Simulation summary

formula & symmetry & system & theory & remark & result \\
\hline
PPdSr & P6$_{3}$/mmc & S$_{P}$, site fraction 1/8 & vdW-DF3-opt1 & doubtful & density of states N(E) averaged over approximately E$_{F}$ ± 0.4 eV 0.529 states/eV per atom \\
MgSe$_{8}$Zr$_{4}$ & C2/m & S$_{Se}$ (site 1 of 3), site fraction 1/16 & vdW-DF-C09 & - & density of states N(E) averaged over approximately E$_{F}$ ± 0.4 eV 0.413 states/eV per atom \\
GeSi$_{15}$ & R3 & Al$_{Si}$ (site 5 of 7), site fraction 1/30 & r²SCAN-L & doubtful & density of states N(E) averaged over approximately E$_{F}$ ± 0.4 eV 0.146 states/eV per atom \\
ScAg2Sb & P4/mmm & Nb substituting for Sc, 1 in 8 & r²SCAN+D3(BJ)-ATM+SOC & - & substitution energy 2.16 eV \\
AlZn & P4/mmm & (110) face, thickness t = 7.9 Å & HSE06 & doubtful & density of states N(E) averaged over approximately E$_{F}$ ± 0.2 eV 0.283 states/eV per atom \\
B-tantalum pentoxide & - & Se$_{Ta}$, site fraction 1/12 & PBEsol & - & total spin moment m$_{s}$ of the cell 1 μ_B; largest single-site spin moment (m$_{max}$) 0.144 μ_B \\
CoFeNi$_{5}$Pd$_{2}$ & Cm & - & HSE06 & - & magnetic moment 1.16 Bohr magnetons per atom \\
HoRbS$_{2}$ & R-3m & - & PBEsol & not the ground state & largest single-site spin moment (m$_{max}$) 3.819 μ_B \\
Cu$_{2}$MgY & Fm-3m & (110) face, thickness t = 11.6 Å & HSE06 & doubtful: it includes the strain energy of another functional's geometry & surface formation energy 1.07 J/m² \\
Al$_{2}$RhRu & Fm-3m & (110) face, thickness t = 8.4 Å & HSEsol & - & density of states N(E) averaged over approximately E$_{F}$ ± 0.2 eV 0.293 states/eV per atom \\
WZn$_{3}$Zr$_{4}$ & P4/mmm & (110) face, thickness t = 4.7 Å & r²SCAN+SOC & doubtful: it includes the strain energy of another functional's geometry & surface formation energy 1.87 J/m² \\
AlAs$_{3}$Ga$_{4}$N$_{2}$ & R3m & (11-20) face, thickness t = 5.5 Å & r²SCAN & - & conduction band minimum below the vacuum level 4.34 eV \\